Task: estimate the r2SCAN+rVV10 result for the reaction Ru(tmm)(CO)3 → C7H5O3Ru* + H* (by C-H scission; Ru(tmm)(CO)3 = tricarbonyl(trimethylenemethane)ruthenium) at a full inhibitor layer of HCOOH (bound by HCOOH → CHO2* + ½ H2; 7.6 per nm²) on bare Ru(0001) (1.57 nm² cell) (remark: not checked against measurements; the inhibitors move aside, over an unknown barrier).
Answer: ΔE<sub>rxn</sub> (separated reactants → adsorbed products) 2.28 eV

Task: estimate the optB88-vdW//rev-vdW-DF2 result for the decomposition of surface-bound SiCl<sub>3</sub>CH<sub>3</sub> to surface-bound SiCl<sub>2</sub>CH<sub>3</sub> and chlorine adatom on Mo(110) (remark: not checked against measurements).
Answer: reaction energy E<sub>rxn</sub>, non-interacting separate adsorbates -2.46 eV